formula & symmetry & system & method & result \\
\hline
ordered In₀.₇₅Ga₀.₂₅Se & P3m1 & uniaxial strain ∥ [112̄0]: +2%, transverse dimensions constant & HSE06@PBE & computed E_gap 0.81 eV \\
Al2SeS & P-3m1 & on the lattice of Ga2SeS & PBE+D3(BJ) & G_VRH 21.60 GPa; Young's modulus E in the Hill approximation 53.84 GPa; second-order elastic constant C11 96.27 GPa; second-order elastic constant C12 25.31 GPa; second-order elastic constant C13 13.21 GPa \\